First-principles data

Within DFT-HSE06, CsBiHf$_{2}$O$_{6}$ in No. 25 is found to have a theoretical minimum direct band gap of 5.06 eV. Within DFT-HSE06, Ca3AsBr3 in #221 is found to have a theoretical minimum direct band gap of 2.49 eV. Within DFT-HSE06, TlSnF$_{3}$ in No. 9 is found to have a theoretical minimum direct band gap of 3.69 eV. KAgPdF$_{6}$ in No. 82 was studied in DFT-HSE06, where its theoretical minimum direct band gap equals 2.23 eV. shandite-type Co$_{3}$InSnS$_{2}$ was studied in DFT-HSE06, where its theoretical minimum direct band gap equals 0.83 eV. Within DFT-HSE06, BaMg2N2 in P-3m1 is found to have a theoretical minimum direct band gap of 2.29 eV. LiAuI$_{3}$Br in No. 7 was studied in DFT-HSE06, where its theoretical minimum direct band gap equals 1.39 eV. NaBeAs in No. 194 was studied in DFT-PBE, where its theoretical minimum direct band gap equals 1.34 eV.